First-principles data

Formula, Space group, Method, Mean electron effective mass [m_e]
C7H6BrNO, P212121, r2SCAN+rVV10, 8.70
BaSn3S6, P21/m, r2SCAN+rVV10, 0.70
C26H26Br2O2P2, P-1, r2SCAN+rVV10, 4.20
RbNbO(P2O7), P21/c, r2SCAN, 2.80
NdTa3O9, P21/m, r2SCAN, 0.97
Ba4(CN2)N2, Pnma, r2SCAN, 0.92
NaSrInBr4, Imma, r2SCAN+rVV10, 1.40
hexagonal yttrium orthophosphate, P6222, r2SCAN, 0.77
Y3IrO7, Cmcm, r2SCAN, 4.10
(N2H5)(BF4), C2/c, r2SCAN+rVV10, 1.00
TlCuMnSe2, I-4m2, r2SCAN, 0.39
barium oxalate (BaC2O4), P-1, r2SCAN, 3.80
K6GaP5, Pmmn, r2SCAN+rVV10, 0.44
Ba2CaZn3F12, R-3m, r2SCAN, 0.52
K3PaS8, I-42m, r2SCAN+rVV10, 13.00
C2S2Cl4, P21/c, r2SCAN+rVV10, 4.10
PrC6N9, Cmcm, r2SCAN, 1.40
Sr2NbN3, Cmc21, r2SCAN, 1.10
C10H12CdN4O4, P-1, r2SCAN+rVV10, 4.20
Ba2SmRuO6, Fm-3m, r2SCAN, 0.83
Ca5MgBr12, C2/m, r2SCAN+rVV10, 1.20
BiSb3Te6, P21/m, r2SCAN+rVV10, 0.31
Ba2Mn(OH)6, P21/c, r2SCAN+U, 0.44
BaCa2MgCl8, P2/m, r2SCAN+rVV10, 0.61
RhF6, Pnma, r2SCAN+rVV10, 40.00
BaTi8O16, C2/c, r2SCAN+U, 8.00
ordered Ca3Sb0.5As1.5, Cmc21, r2SCAN+rVV10, 0.37
KLiPuS3, Cmcm, r2SCAN, 6.30
Ho3NbO7, P-1, r2SCAN, 2.30
C21H15NS2, P-1, r2SCAN+rVV10, 6.00
Sr(BF4)2, C2/m, r2SCAN, 0.76
K2Mg(NH2)4, P21/c, r2SCAN, 0.47